First-principles data

1. AuGeLi2 in F-43m, #216: PET-MAD-S 1.6 (machine-learned potential) shear modulus (Hill average) 36.99 GPa, Young's modulus (Hill average) 94.08 GPa, elastic constant C11 86.72 GPa, elastic constant C12 59.69 GPa, elastic constant C44 70.55 GPa, Poisson's ratio (Hill average) 0.272
2. zinc-blende CdTe in F-43m, #216: optB88-vdW shear modulus (Hill average) 12.70 GPa, Young's modulus (Hill average) 34.64 GPa, elastic constant C44 18.28 GPa, transverse speed of sound in a polycrystal 1.517 km/s, elastic Debye temperature 153.9 K; vs expt.: shear modulus = 14.2 GPa, Young's modulus = 35.9 GPa (ceramic, 298 K, hot pressed), C44 = 20 GPa (single crystal), transverse speed of sound = 1.7 km/s (zincblende, 300 K), Debye temperature = 163 K (sphalerite, 0 K)
3. GaIn2P3 in P3m1, #156: DFT (r2SCAN) shear modulus (Hill average) 39.43 GPa, Young's modulus (Hill average) 100.2 GPa, elastic constant C11 130.8 GPa, elastic constant C12 45.56 GPa, elastic constant C13 39.01 GPa
4. O4SiSn in P2, #3: MACE-MPA-0 (machine-learned potential) shear modulus (Hill average) 19.12 GPa, Young's modulus (Hill average) 48.48 GPa, Poisson's ratio (Hill average) 0.268, longitudinal speed of sound in a polycrystal 3.910 km/s, transverse speed of sound in a polycrystal 2.202 km/s, elastic Debye temperature 297.1 K
5. CdGeNSb in P3m1, #156: DFT (PBEsol) shear modulus (Hill average) 20.60 GPa, Young's modulus (Hill average) 55.61 GPa, elastic constant C11 109.5 GPa, elastic constant C12 47.84 GPa, elastic constant C13 29.63 GPa, elastic constant C33 121.7 GPa
6. Hf3Mo2N5 in Immm: SevenNet-l3i5 (machine-learned potential) shear modulus (Hill average) 66.41 GPa, Young's modulus (Hill average) 182.6 GPa, Poisson's ratio (Hill average) 0.375, longitudinal speed of sound in a polycrystal 5.318 km/s, transverse speed of sound in a polycrystal 2.377 km/s, elastic Debye temperature 356.2 K
7. TaZrC in P3m1: MACE-MPA-0 (machine-learned potential) shear modulus (Hill average) 48.86 GPa, Young's modulus (Hill average) 132.9 GPa, elastic constant C11 298.9 GPa, elastic constant C12 97.81 GPa, elastic constant C13 89.44 GPa, elastic constant C33 273.3 GPa
8. CaZn3O4 in Pm: MACE-MPA-0 (machine-learned potential) shear modulus (Hill average) 27.72 GPa, Young's modulus (Hill average) 76.53 GPa
9. AuGaRe2 in P4/mmm, #123: PET-OMat-S (machine-learned potential) shear modulus (Hill average) 83.60 GPa, Young's modulus (Hill average) 223.4 GPa, elastic constant C11 273.3 GPa, elastic constant C12 217.2 GPa, elastic constant C13 198.1 GPa, elastic constant C33 270.7 GPa
10. Ag2CoSn in Pm: MACE-MPA-0 (machine-learned potential) shear modulus (Hill average) 20.86 GPa, Young's modulus (Hill average) 57.42 GPa
11. Co2PtNi5 in P4/mmm: PET-OMat-S (machine-learned potential) shear modulus (Hill average) 94.61 GPa, Young's modulus (Hill average) 242.6 GPa, elastic constant C11 268.7 GPa, elastic constant C12 142.9 GPa, elastic constant C13 147.0 GPa, elastic constant C33 257.3 GPa
12. C5Ta8 in R-3m, #166: PET-MAD-S 1.6 (machine-learned potential) shear modulus (Hill average) 127.9 GPa, Young's modulus (Hill average) 326.1 GPa, elastic constant C11 418.4 GPa, elastic constant C12 134.1 GPa, elastic constant C13 160.9 GPa, elastic constant C33 425.3 GPa